Crystal & Space group & Case & Method & Remark & Result \\
\hline
MgTi2W & P4/mmm, tetragonal & - & SevenNet-0 (machine-learned potential) & doubtful: it relaxed to a cell whose proportions differ from the given one's by over 8%; without LO-TO splitting & top optical phonon 221 cm-1 \\
RbBe3ZnPAs2 & Pmm2 & - & hybrid DFT (HSE06) & - & volume 18.6 Å³/atom \\
Al6P2As3Sb & P3m1 & - & hybrid DFT (HSE06) & - & mean electron mass 0.38 m_e \\
TaMoSSe3 & P3m1, trigonal & - & HSE06+D3(BJ) & - & density of states within about 0.2 eV of the Fermi level 0.350 states/eV per atom; shear modulus (Hill average) 42.59 GPa; Young's modulus (Hill average) 105.1 GPa; elastic constant C11 206.4 GPa; elastic constant C12 56.19 GPa; elastic constant C13 12.93 GPa \\
MgHfO3 & C2/m & - & DFT (r2SCAN) & - & calculated smallest direct gap 3.916 eV \\
Ti3Te & Pm-3m & - & MS0 & - & volume 17.6 Å³/atom \\
Rb2PdSeS & C2/m, monoclinic & - & SCAN+rVV10 & - & energy of formation -1.07 eV/atom \\
NiSbAs & P2_1/c, monoclinic & - & optB88-vdW & - & density of states within about 0.4 eV of the Fermi level 0.403 states/eV per atom \\
GaAl2Ge & R3m, rhombohedral & - & PET-OMat-S (machine-learned potential) & without LO-TO splitting & top optical phonon 253 cm-1 \\
sphalerite-type cadmium(II) selenide & - & -2.4% uniaxial strain along [111], other dimensions held & WC & - & energy relative to the unstrained cell 5.764 meV/atom; uniaxial stress, positive in tension -2.003 GPa \\
Pt5AuIn2 & I4/mmm & - & hybrid DFT (HSE06) & doubtful: the average over energy may be far from the value at the Fermi level itself, and can even change the other way & density of states within about 0.2 eV of the Fermi level 0.399 states/eV per atom \\
ordered Mg0.75Zn0.25O & P4/mmm, tetragonal & - & DFT (r2SCAN) & - & volume 9.4 Å³/atom \\